gas-phase reaction Sr(OEt)2 → Sr(OEt) + OEt
functional: a collision-limit estimate on ωB97M(2)//PBE0-D3(BJ)
remark: not checked against measurements
log10(k∞,max/s⁻¹) at 200 °C: -22.9
log10(k∞,max/s⁻¹) at 300 °C: -15.7
log10(k∞,max/s⁻¹) at 400 °C: -10.6

the aqueous equilibrium [Ti(C4H4O6)(OH)2(H2O)2] ⇌ [Ti(C4H3O6)(OH)2(H2O)]⁻ + H2O + H⁺, ligand, in any protonation state: L-tartrate
functional: ωB97M-V/SMD//B3LYP-D4 with 12 explicit outer waters
remark: this method missed its lab check; the method's mean absolute error on like measurements is 1.6 log units
pK_a at 25 °C: 1.0
Δ$_r$G° at 25 °C: 5.6 kJ/mol

Al8Mo3 (C2/m), Mo on Al's site paired with one Al vacancy, cell with β = 101°
functional: r2SCAN + transition-state theory with r2SCAN vibrations
remark: this method missed its lab check on diffusion in compounds; a lower path may exist; uses lower magnetic states in which it wasn't relaxed
log10(D$_{defect}$,b / cm² s⁻¹) at 300 °C: -18.1

a-Al$_2$O$_3$ (7.2 OH/nm²), H2 adsorbed on a full inhibitor layer of pyrrole (bound by pyrrole + OH* → C4H4N* + H2O; 2.7 per nm²), surface cell area 1.11 nm²
functional: HSE06-D3(BJ)//r2SCAN+rVV10
remark: r2SCAN+rVV10 missed its lab check on layers' densities and losses; one patch of a glass that a learned potential made; the slab has a lower form
molecular adsorption energy, E(surface + molecule) − E(surface) − E(molecule): -0.13 eV